Computed values

FePtPd2 (Fm-3m, #225), P = 2 GPa / WC / density of states within about 0.2 eV of the Fermi level 0.821 states/eV per atom / mean Fermi velocity 3.036 10⁵ m/s / spin polarisation near the Fermi level -18.45 % / largest spin moment on one atom 3.126 μB
AgAl (R-3m, #166), uniaxially strained by +1.6% along [0001] / PW91 / density of states within about 0.2 eV of the Fermi level 0.333 states/eV per atom / mean Fermi velocity 10.22 10⁵ m/s
Cr3MnSi4 (R3, #146), +0.8% (0001) biaxial strain / LAK / density of states within about 0.2 eV of the Fermi level 0.513 states/eV per atom / spin polarisation near the Fermi level 20.04 %
Ta2TiVC4 (C2/m, #12), +2% [010] uniaxial strain, lateral dimensions fixed / DFT (PBEsol) / density of states within about 0.2 eV of the Fermi level 0.421 states/eV per atom / energy relative to the unstrained cell 7.210 meV/atom / uniaxial stress, positive in tension 11.26 GPa
NaHfAl4 (Pm, #6) / PW91 / density of states within about 0.2 eV of the Fermi level 0.494 states/eV per atom
PtSiCSn (P3m1, #156), +1.5% (0001) biaxial strain / r2SCAN+rVV10 / density of states within about 0.2 eV of the Fermi level 0.313 states/eV per atom
CoAg2 (Fm-3m, #225) / DFT (PBEsol) (remark: doubtful: the average over energy may be far from the value at the Fermi level itself, and can even change the other way) / density of states within about 0.2 eV of the Fermi level 1.764 states/eV per atom
ordered TiGa0.5Al0.5 (P4/mmm, #123) / DFT-LDA / density of states within about 0.2 eV of the Fermi level 0.821 states/eV per atom / mean Fermi velocity 3.477 10⁵ m/s
Ru4Ir3 (R-3m, #166) / DFT (PBE) / density of states within about 0.2 eV of the Fermi level 0.924 states/eV per atom
SrPtZn (Ima2, #46), -1.6% (001) biaxial strain / DFT-LDA / density of states within about 0.2 eV of the Fermi level 0.440 states/eV per atom
ThPd (Pnma, #62) / DFT (PBEsol) / density of states within about 0.2 eV of the Fermi level 0.864 states/eV per atom
VMoO5 (I4mm, #107) / revTPSS / density of states within about 0.2 eV of the Fermi level 0.285 states/eV per atom
PdAg5Sn2 (Pmm2, #25), +3% (100) biaxial strain / DFT-LDA (remark: doubtful) / density of states within about 0.2 eV of the Fermi level 0.282 states/eV per atom
Sn4ZnTe5 (I4/mmm) / r2SCAN meta-GGA / density of states within about 0.2 eV of the Fermi level 0.075 states/eV per atom
KCu4Se3 (P4/mmm, #123), fixed KCu4S3 cell / DFT (PBEsol) / density of states within about 0.2 eV of the Fermi level 0.320 states/eV per atom
C11b MoGe2, +1% (001) biaxial strain / DFT (PBEsol) / density of states within about 0.2 eV of the Fermi level 0.241 states/eV per atom / mean Fermi velocity 3.924 10⁵ m/s / energy relative to the unstrained cell 3.434 meV/atom / mean in-plane stress, positive in tension 3.693 GPa
SnPbGe2 (P-4m2, #115) / DFT-LDA (remark: doubtful) / density of states within about 0.2 eV of the Fermi level 0.065 states/eV per atom
Pb2Si3C4Ge (R3m, #160), fixed Sn2Si3C4Ge cell / rev-vdW-DF2 / density of states within about 0.2 eV of the Fermi level 0.176 states/eV per atom
PrB6 (Pm-3m) / r2SCAN meta-GGA (remark: not the ground state) / density of states within about 0.2 eV of the Fermi level 0.796 states/eV per atom / spin polarisation near the Fermi level 90.75 % / largest spin moment on one atom 2.101 μB [experiment: ordered moment = 1.77 μB (CaB6 type, for Pr, antiferromagnetic state)]
Ag3Zn3AlSn (Pm, #6), fixed Ag3Zn3InSn cell / r2SCAN meta-GGA (remark: doubtful) / density of states within about 0.2 eV of the Fermi level 0.287 states/eV per atom
NaSr2OsS6 (Fm-3m, #225) / DFT (PBE) / density of states within about 0.2 eV of the Fermi level 0.981 states/eV per atom
SiTa (I-4m2, #119) / RPBE / density of states within about 0.2 eV of the Fermi level 0.504 states/eV per atom / mean Fermi velocity 6.390 10⁵ m/s
ordered Si1.5Ge0.5C (Imm2, #44), uniaxially strained by +0.8% along [100] / DFT-LDA / density of states within about 0.2 eV of the Fermi level 0.129 states/eV per atom
Nb2VN3 (P-3m1, #164), P = 3 GPa / DFT (PBEsol) / density of states within about 0.2 eV of the Fermi level 0.592 states/eV per atom
NiAs-type MoN, uniaxially strained by +1.5% along [1-100] / DFT (PBEsol) / density of states within about 0.2 eV of the Fermi level 0.468 states/eV per atom / mean Fermi velocity 6.909 10⁵ m/s / energy relative to the unstrained cell 3.228 meV/atom / uniaxial stress, positive in tension 7.101 GPa
RbMoRuAs2 (I-4m2, #119), +2.4% [110] uniaxial strain, lateral dimensions fixed / DFT (PBE) / density of states within about 0.2 eV of the Fermi level 0.639 states/eV per atom / energy relative to the unstrained cell 3.498 meV/atom / uniaxial stress, positive in tension 2.178 GPa
NaAu2 (Fd-3m, #227), P = 7.5 GPa / DFT (PBE) (remark: doubtful) / density of states within about 0.2 eV of the Fermi level 0.216 states/eV per atom
Hf2Nb3N5 (R-3m), at 5 GPa / r2SCAN meta-GGA / density of states within about 0.2 eV of the Fermi level 0.380 states/eV per atom
Ag5CuSn2 (Pm, #6), +2% (001) biaxial strain / DFT (PBE) (remark: doubtful: the k-mesh, or the interpolation on it, may be too coarse) / density of states within about 0.2 eV of the Fermi level 0.288 states/eV per atom
Ti2NiCN2 (P3m1, #156) / DFT (PBE) / density of states within about 0.2 eV of the Fermi level 0.413 states/eV per atom
SnIn2SiO6 (I4/m, #87) / r2SCAN meta-GGA / density of states within about 0.2 eV of the Fermi level 0.282 states/eV per atom
PtGe (P213, #198) / DFT (PBEsol) / density of states within about 0.2 eV of the Fermi level 0.314 states/eV per atom